| Compound | Space group | System | Functional | Calculated band-gap energy [eV] |
|---|---|---|---|---|
| (010) RhNi3Si2 surface | Pmc21, orthorhombic | 13.8 Å film | HISS | 0.00 |
| (010) baddeleyite-type scandium oxide fluoride surface | - | 5.1 Å film | HSE06 | 3.52 |